Calculated properties

| Formula | Case | Method | Remark | Transition-state energy relative to the adsorbed reactant [eV] | Coverage-induced shift of the transition-state energy from its clean-surface value, both relative to the gas phase [eV] |
|---|---|---|---|---|---|
| loss of one H atom from adsorbed CH3CH(CH3)OH to the Ru(0001) surface, leaving CH3CH(CH2)OH* and H*, at a fluorine precoverage of 11.8 atoms per nm² | 1.02 nm² surface supercell | RPBE//rev-vdW-DF2 | the barrier may be too high, as the path starts above the reactants' lowest state | 2.11 | 0.84 |